rev-vdW-DF2 gives VRe3Te8 (R-3m) (on the lattice of VMn3Te8) a calculated band gap of 0.0 eV.

PET-OMat-S (machine-learned potential) predicts that Mn₃Se₄ (P6₃/m) (remark: without LO-TO splitting) has a highest-frequency Γ mode without LO–TO splitting of 212 cm-1.

PBEsol predicts that ScB2YN4 (Pmm2) (remark: without LO-TO splitting) has a highest-frequency Γ mode without LO–TO splitting of 768 cm-1.

GFN1-xTB (tight binding) gives AlB₅N₆ (P3m1) (at 6 GPa) a volume of 7 Å³/atom.